Calculations on V4CN3 in Pm-3m, #221 (at a pressure of 7.5 GPa) with RPBE yield a B_0 of 331 GPa.
In experiments on Rh (Fm-3m), the bulk modulus is 270.4 GPa (298 K, isothermal). Calculations on fcc elemental rhodium with PBE yield a B_0 of 259 GPa.
With PBE, we obtain for In3P2As in I-4m2 a B_0 of 55 GPa.
With MACE-MPA-0 (machine-learned potential), we obtain for NbTiSi4 in I4/mmm, #139 a B_0 of 145 GPa.
With PET-MAD-S 1.6 (machine-learned potential), we obtain for yttrium(III) nitride (YN) in P63/mmc, #194 (atoms initially in the NiAs-type arrangement) a B_0 of 147 GPa.
With PBEsol, we obtain for RuMoSi in F-43m, #216 a B_0 of 229 GPa.
With PET-MAD-S 1.6 (machine-learned potential), we obtain for GaInSe3 in Cm, #8 (remark: doubtful: it relaxed to a cell whose proportions differ from the given one's by over 8%) a B_0 of 33 GPa.
With PW91, we obtain for InH2F in P4/mmm, #123 a B_0 of 54 GPa.
With PBE, we obtain for Hg3SeTe2 in P3m1, #156 (lattice parameters set to Cd3SeTe2 values) a B_0 of 41 GPa.
Calculations on WTiZrN3 in P3m1, #156 with MACE-MPA-0 (machine-learned potential) yield a B_0 of 265 GPa.
When BN (P63/mmc) is measured, the bulk modulus is 36.7 GPa (h-BN). With LDA, we obtain for hexagonal boron nitride a B_0 of 139 GPa.
With PET-OMat-S (machine-learned potential), we obtain for Ba2MnFeO6 in P4/mmm a B_0 of 112 GPa.